DFT results

Mo in Im-3m, Al-Ti pair (Al on Mo's site and Ti on Mo's site), 108-site supercell, 3.10 Å apart, on lattice sites 3.15 Å apart, sharing 4 host neighbours by DFT (r2SCAN) → shortest Ti-Mo distance 2.74 Å, displacement of Ti off the lattice site 0.04 Å